- ZnTe (F-43m) with In on 1.56% of the Zn sites (2.8×10²⁰ cm⁻³), periodic array of neutral dopants, at the undoped r2SCAN+rVV10 lattice, no spin-orbit coupling: r²SCAN (remark: not checked against measurements; its carriers are neither clearly free nor bound) calculated mean energy of the majority-spin In s level in the gap (above the valence band edge) 1.76 eV, calculated bottom of the majority-spin In s level in the gap (above the valence band edge) 1.52 eV, calculated top of the majority-spin In s level in the gap (above the valence band edge) 1.82 eV, filling of the majority-spin In s level in the gap 94 %, share on In of the majority-spin In s level in the gap 35 %